Calculated properties

Crystal	Symmetry	Case	Method	Remark	Highest-frequency Γ mode without LO–TO splitting [cm^-1]
ordered Ge$_{0.125}$Si$_{0.875}$C	F$\bar{4}$3m	-	GFN1-xTB (tight binding)	without LO-TO splitting	722
ZnCd$_{2}$PbSe$_{4}$	Pm	under biaxial strain of +2.4% in the (001) plane, other dimensions fixed	PBEsol	without LO-TO splitting	202